Q: What does RPBE + harmonic transition-state theory on rescaled r2SCAN geometries and vibrations give for O migration by the interstitial mechanism in TaB2 [P6/mmm] (in the slowest direction, along [001]) (remark: not checked against measurements; the real crystal is probably full of vacancies, unlike this ideal one; a lower path may have been missed; most of the impurity would be trapped at vacancies, so a measured diffusivity would be lower)?
A: The log10 of the diffusivity in m²/s (100 °C) is -22.7, the log10 of the diffusivity in m²/s (400 °C) is -15.3, the log10 of the diffusivity in m²/s (800 °C) is -11.9, the activation energy of diffusion (Arrhenius slope at 400 °C) is 1.23 eV and the log10 of the diffusion prefactor D0 in m²/s (400 °C) is -6.1.

Q: What does r2SCAN+rVV10 + harmonic transition-state theory on rescaled r2SCAN geometries and vibrations give for interstitial Br diffusion in AlNi3 [No. 221] (on the way Br takes a site of Ni and pushes that atom out) (remark: not checked against measurements; run without spin, though r2SCAN would give the crystal moments; the small cell strains the interstitial, raising its energy; the small cell strains the saddle, raising its energy; most of the impurity would be trapped at vacancies, so a measured diffusivity would be lower)?
A: The log10 of the diffusivity in m²/s (100 °C) is -17.2, the log10 of the diffusivity in m²/s (400 °C) is -12.5, the log10 of the diffusivity in m²/s (800 °C) is -10.3, the activation energy of diffusion (Arrhenius slope at 400 °C) is 0.78 eV and the log10 of the diffusion prefactor D0 in m²/s (400 °C) is -6.6.

Q: What does r2SCAN+rVV10 + harmonic transition-state theory on rescaled r2SCAN geometries and vibrations give for Ar migration by the interstitial mechanism in Ni3Si [Pm-3m] (at rest Ar takes a site of Si and pushes that atom out) (remark: not checked against measurements; the lowest interstitial has a host atom off its site, which may take a high barrier to reach; in the undisturbed crystal it would dissolve less, bind to vacancies more strongly and perhaps move faster; the small cell strains the interstitial, raising its energy; the small cell strains the saddle, raising its energy; most of the impurity would be trapped at vacancies, so a measured diffusivity would be lower; reaching this path from the most stable site may cost more)?
A: The log10 of the diffusivity in m²/s (100 °C) is -17.5, the log10 of the diffusivity in m²/s (400 °C) is -13.4, the log10 of the diffusivity in m²/s (800 °C) is -11.4, the activation energy of diffusion (Arrhenius slope at 400 °C) is 0.69 eV and the log10 of the diffusion prefactor D0 in m²/s (400 °C) is -8.2.

Task: estimate the RPBE + harmonic transition-state theory on rescaled r2SCAN geometries and vibrations result for interstitial S diffusion in TaN [No. 189] (at rest S takes a site of N and pushes that atom out, in the fastest direction, along [001]) (remark: not checked against measurements; the small cell strains the interstitial, raising its energy; the small cell strains the saddle, raising its energy; one saddle of the network is mostly a move of host atoms, with an assumed prefactor; a lower path may have been missed; most of the impurity would be trapped at vacancies, so a measured diffusivity would be lower).
Answer: log10 of the diffusivity in m²/s (100 °C) -64.2, log10 of the diffusivity in m²/s (400 °C) -38.9, log10 of the diffusivity in m²/s (800 °C) -27.1, activation energy of diffusion (Arrhenius slope at 400 °C) 4.22 eV and log10 of the diffusion prefactor D0 in m²/s (400 °C) -7.3

Q: What does RPBE + harmonic transition-state theory on rescaled r2SCAN geometries and vibrations give for interstitial B diffusion in CoSi [No. 198] (remark: not checked against measurements; most of the impurity would be trapped at vacancies, so a measured diffusivity would be lower)?
A: The log10 of the diffusivity in m²/s (100 °C) is -24.9, the log10 of the diffusivity in m²/s (400 °C) is -16.4, the log10 of the diffusivity in m²/s (800 °C) is -12.4, the activation energy of diffusion (Arrhenius slope at 400 °C) is 1.43 eV and the log10 of the diffusion prefactor D0 in m²/s (400 °C) is -5.7.

Q: What does RPBE + harmonic transition-state theory on rescaled r2SCAN geometries and vibrations give for interstitial F diffusion in WSi2 [No. 139] (in the slowest direction, along [001]) (remark: not checked against measurements; most of the impurity would be trapped at vacancies, so a measured diffusivity would be lower)?
A: The log10 of the diffusivity in m²/s (100 °C) is -12.4, the log10 of the diffusivity in m²/s (400 °C) is -9.8, the log10 of the diffusivity in m²/s (800 °C) is -8.7, the activation energy of diffusion (Arrhenius slope at 400 °C) is 0.42 eV and the log10 of the diffusion prefactor D0 in m²/s (400 °C) is -6.7.

Task: estimate the PBEsol + harmonic transition-state theory on rescaled r2SCAN geometries and vibrations result for interstitial B diffusion in VSi2 [No. 180] (in the slowest direction, within the (001) plane) (remark: not checked against measurements; most of the impurity would be trapped at vacancies, so a measured diffusivity would be lower; reaching this path from the most stable site may cost more).
Answer: log10 of the diffusivity in m²/s (100 °C) -36.9, log10 of the diffusivity in m²/s (400 °C) -23.1, log10 of the diffusivity in m²/s (800 °C) -16.7, activation energy of diffusion (Arrhenius slope at 400 °C) 2.30 eV and log10 of the diffusion prefactor D0 in m²/s (400 °C) -5.9

Q: What does r2SCAN+rVV10 + harmonic transition-state theory on rescaled r2SCAN geometries and vibrations give for interstitial F diffusion in Ta4N5 [No. 87] (on the way F takes a site of N and pushes that atom out, in the fastest direction, along [001]) (remark: not checked against measurements; the barrier for three-dimensional diffusion is at rougher settings; one hop wasn't confirmed by a DFT saddle, so a barrier may be higher; most of the impurity would be trapped at vacancies, so a measured diffusivity would be lower)?
A: The log10 of the diffusivity in m²/s (100 °C) is -48.1, the log10 of the diffusivity in m²/s (400 °C) is -29.4, the log10 of the diffusivity in m²/s (800 °C) is -20.7, the activation energy of diffusion (Arrhenius slope at 400 °C) is 3.11 eV and the log10 of the diffusion prefactor D0 in m²/s (400 °C) is -6.1.

Task: estimate the PBEsol + harmonic transition-state theory on rescaled r2SCAN geometries and vibrations result for interstitial He diffusion in Al [No. 225] (remark: not checked against measurements; rough, as the barrier is comparable to kT; most of the impurity would be trapped at vacancies, so a measured diffusivity would be lower).
Answer: log10 of the diffusivity in m²/s (100 °C) -8.1, log10 of the diffusivity in m²/s (400 °C) -7.2, log10 of the diffusivity in m²/s (800 °C) -6.9, activation energy of diffusion (Arrhenius slope at 400 °C) 0.13 eV and log10 of the diffusion prefactor D0 in m²/s (400 °C) -6.3

Task: estimate the r2SCAN+rVV10 + harmonic transition-state theory on rescaled r2SCAN geometries and vibrations result for interstitial B diffusion in WC [No. 187] (on the way B takes a site of C and pushes that atom out, in the slowest direction, along [001]) (remark: not checked against measurements; a lower path may have been missed).
Answer: log10 of the diffusivity in m²/s (100 °C) -80.1, log10 of the diffusivity in m²/s (400 °C) -47.0, log10 of the diffusivity in m²/s (800 °C) -31.6, activation energy of diffusion (Arrhenius slope at 400 °C) 5.50 eV and log10 of the diffusion prefactor D0 in m²/s (400 °C) -5.8

Task: estimate the r2SCAN + harmonic transition-state theory result for interstitial O diffusion in NiSi [No. 62] (in the fastest direction, along [010]) (remark: not checked against measurements).
Answer: log10 of the diffusivity in m²/s (100 °C) -13.5, log10 of the diffusivity in m²/s (400 °C) -10.5, log10 of the diffusivity in m²/s (800 °C) -9.2, activation energy of diffusion (Arrhenius slope at 400 °C) 0.49 eV and log10 of the diffusion prefactor D0 in m²/s (400 °C) -6.8